Calculated properties

Bi2Te3 on SnS2 by HSE06 with a spin-orbit shift → computed bandgap of SnS2 2.457 eV, computed bandgap of Bi2Te3 0.439 eV
WSi2N4 on Bi2Se3 by HSE06 with a spin-orbit shift (remark: unreliable, as it has next to no gap) → computed bandgap of Bi2Se3 0.792 eV, computed bandgap of WSi2N4 2.730 eV
bilayer with SnSe2 on top of BiTeCl by HSE06 with a spin-orbit shift → computed bandgap of BiTeCl 1.337 eV, computed bandgap of SnSe2 1.452 eV
bilayer with BiClTe on top of GaS by HSE06 with a spin-orbit shift → computed bandgap of GaS 3.297 eV, computed bandgap of BiClTe 1.337 eV
bilayer with Bi2Te2Se on top of HfSeS by HSE06 with a spin-orbit shift → computed bandgap of HfSeS 1.411 eV, computed bandgap of Bi2Te2Se 0.506 eV
bilayer with TeO2 on top of BiOI by HSE06 with a spin-orbit shift → computed bandgap of BiOI 1.938 eV, computed bandgap of TeO2 3.665 eV
bilayer with Bi2Te2Se on top of WS2 by HSE06 with a spin-orbit shift → computed bandgap of WS2 2.044 eV, computed bandgap of Bi2Te2Se 0.506 eV
PbI2 on Mo0.25W0.75S2 by HSE06 with a spin-orbit shift → computed bandgap of Mo0.25W0.75S2 2.048 eV, computed bandgap of PbI2 2.450 eV